DFT results

Calculations on a (100) slab of Si5Sn2 in C2/m, No. 12 (16.4-Å-thick slab passivated with hydrogen) with HSE06 yield a computed minimum direct band gap of 0.882 eV and a surface energy γ relative to the bulk crystal and gas-phase H2 of 0.354 J m⁻².